Simulation summary

According to PET-OMat-S (machine-learned potential), MgZnSc<sub>4</sub>Se<sub>8</sub> (#216) has a volume of 24.8 Å³ per atom.